Computed values

crystal  system  method  remark  solute segregation energy, referenced to a substitutional site in bulk Mo (negative values favour segregation) [eV]
La at the bcc Mo Σ5 (310)[001] symmetric tilt GB  solute on the Mo site 2.1 Å away from the interface plane, boundary area of 0.78 nm² per solute atom  r2SCAN  this method missed its lab check  -0.85